DFT results

rhombohedral Ba2IrNi (R3m) by r2SCAN+D3(BJ) → net magnetization 0.17 μB per atom
Zn2STe (P3m1), +2% uniaxial strain along [11-20] by Stillinger-Weber (force field) → frequency of the lowest Γ-point optical mode (negative values denote imaginary frequencies) 49.36 1/cm